Formula, Symmetry, Case, Method, Result
Ta3C2, P-3m1, -, r²SCAN, surface energy of the lowest termination of the easiest face at the C-rich limit 2.47 J/m²; work function of the lowest termination of the easiest face at the C-rich limit 4.84 eV
Re10OsC3N2, P-6m2, -, r²SCAN, surface energy of the lowest termination of the easiest face at the C-rich limit 1.52 J/m²; work function of the lowest termination of the easiest face at the C-rich limit 5.77 eV
WRe3C2, P-6m2, rich: C, r²SCAN, surface energy of the lowest termination of the easiest face at the C-rich limit 3.28 J/m²; work function of the lowest termination of the easiest face at the C-rich limit 4.68 eV
MoRe3C2, P-6m2, rich: C, r²SCAN, surface energy of the lowest termination of the easiest face at the C-rich limit 3.30 J/m²; work function of the lowest termination of the easiest face at the C-rich limit 4.68 eV
Ta3B2C2, P63/mmc, rich: C, r²SCAN, surface energy of the lowest termination of the easiest face at the C-rich limit 2.14 J/m²; work function of the lowest termination of the easiest face at the C-rich limit 3.94 eV
HfTa2B2C2, P63/mmc, -, r²SCAN, surface energy of the lowest termination of the easiest face at the C-rich limit 2.58 J/m²; work function of the lowest termination of the easiest face at the C-rich limit 3.83 eV
HfTa2V2C4As, P63/mmc, rich: C, r²SCAN, surface energy of the lowest termination of the easiest face at the C-rich limit 0.99 J/m²; work function of the lowest termination of the easiest face at the C-rich limit 5.52 eV
TaWCN, Pmm2, rich: C, PBEsol, surface energy of the lowest termination of the easiest face at the C-rich limit 3.48 J/m²; work function of the lowest termination of the easiest face at the C-rich limit 4.68 eV
Re5CN, P-6m2, rich: C, r²SCAN, surface energy of the lowest termination of the easiest face at the C-rich limit 1.47 J/m²
W2B2C, P63/mmc, rich: C, r²SCAN, surface energy of the lowest termination of the easiest face at the C-rich limit 3.51 J/m²; work function of the lowest termination of the easiest face at the C-rich limit 4.76 eV
Ta5C3N3, C2/m, -, r²SCAN, surface energy of the lowest termination of the easiest face at the C-rich limit 1.13 J/m²; work function of the lowest termination of the easiest face where C is richest 5.27 eV